DFT results

compound, method, remark, result
cubic ZnS(110)/Ca2GeO4(010), r²SCAN+rVV10, -, W_sep 1.14 J/m2; smallest cross-interface atomic separation 1.97 Å; interfacial dipole shift 1.85 eV
TmAu(110)/SnO2(110), r²SCAN+rVV10, this method failed a lab check: work of separation, W_sep 2.94 J/m2
ZrSe2(0001)/LaVO4(001), r²SCAN+rVV10, -, W_sep 0.325 J/m2; smallest cross-interface atomic separation 2.94 Å; interfacial dipole shift -0.0892 eV
YGe3(010)/HfN(100), r²SCAN+rVV10, -, W_sep 2.16 J/m2; smallest cross-interface atomic separation 2.71 Å; work function difference (film minus the substrate) 2.82 eV
Ca2Ga2O5(010)/Gd3GaO6(110), r²SCAN+rVV10, -, W_sep 1.96 J/m2; smallest cross-interface atomic separation 1.88 Å; interfacial dipole shift 1.38 eV
"Fm-3m BaF2(111) on P42/nmc ZrO2(001), fit 3", r²SCAN+rVV10, -, W_sep 1.07 J/m2; smallest cross-interface atomic separation 2.27 Å; interfacial dipole shift -2.25 eV
Si2N2O(110)/Ca4P2O(001), r²SCAN+rVV10, -, W_sep 1.66 J/m2; smallest cross-interface atomic separation 2.23 Å; interfacial dipole shift 1.47 eV
NaF(100)/NaErS2(10-11), r²SCAN+rVV10, -, W_sep 0.394 J/m2; smallest cross-interface atomic separation 2.17 Å; interfacial dipole shift -0.835 eV
"Ru(10-11)/tetragonal HfO2(001), coincidence cell 2", r²SCAN+rVV10, this method failed a lab check: work of separation, W_sep 1.70 J/m2
NaBr(110)/K2PdCl4(201), r²SCAN+rVV10, -, W_sep 0.233 J/m2; smallest cross-interface atomic separation 2.77 Å; interfacial dipole shift 0.176 eV
BeO(10-10)/LiBr(100), r²SCAN+rVV10, -, W_sep 0.342 J/m2; smallest cross-interface atomic separation 2.02 Å; interfacial dipole shift -0.563 eV
"ZnF2(101)/TiO2(101) (P42/mnm), coincidence cell 2", r²SCAN+rVV10, -, W_sep 2.19 J/m2; smallest cross-interface atomic separation 2.02 Å; interfacial dipole shift 0.908 eV
RuAl(110) on Zr-ended CaZrO3(010) (orthorhombic perovskite structure), r²SCAN+rVV10, this method failed a lab check: a work of adhesion's change between two substrates, W_sep 1.47 J/m2; adhesion energy Wad (capped at twice the metal's surface energy) 1.47 J/m2; Young contact angle θY 117 deg
Fm-3m MgO(100) on R-3 CrCl3(0001), r²SCAN+rVV10, -, W_sep 0.316 J/m2; smallest cross-interface atomic separation 3.00 Å; interfacial dipole shift -0.00357 eV
"rhombohedral Al2O3(01-12)/IrF3(01-12), coincidence cell 3", r²SCAN+rVV10, -, W_sep 1.91 J/m2; smallest cross-interface atomic separation 1.71 Å; interfacial dipole shift -2.29 eV
"HfH2(112)/cubic ZnS(110), coincidence cell 2", r²SCAN+rVV10, this method failed a lab check: work of separation, W_sep 1.44 J/m2
ThO2(110)/Bi2O2Se(103), r²SCAN+rVV10, -, W_sep 0.817 J/m2; smallest cross-interface atomic separation 2.30 Å; interfacial dipole shift -1.12 eV
"ThP(100)/Ge(110), coincidence cell 2", r²SCAN+rVV10, this method failed a lab check: work of separation, W_sep 1.52 J/m2
"PbBrF(001)/AuI(001), coincidence cell 2", r²SCAN+rVV10, -, W_sep 0.177 J/m2; smallest cross-interface atomic separation 3.61 Å; interfacial dipole shift 0.0562 eV
"F-43m GaN(110) on Pa-3 RuTe2(110), fit 2", r²SCAN+rVV10, -, W_sep 0.838 J/m2; smallest cross-interface atomic separation 2.11 Å; interfacial dipole shift 0.0733 eV
Fm-3m TbAs(100) on Fm-3m CaS(100), r²SCAN+rVV10, this method failed a lab check: work of separation, W_sep 1.43 J/m2
Hf(0001)/MoP(0001), r²SCAN+rVV10, -, W_sep 5.94 J/m2; smallest cross-interface atomic separation 2.64 Å; work function difference (film minus the substrate) -1.21 eV
Fm-3m Au(100) on I4/mcm Ta2B(001), r²SCAN+rVV10, -, W_sep 4.36 J/m2; smallest cross-interface atomic separation 2.75 Å; work function difference (film minus the substrate) 0.115 eV
"TaB2(0001)/4H SiC(0001)B, coincidence cell 2", r²SCAN+rVV10, this method failed a lab check: work of separation, W_sep 5.34 J/m2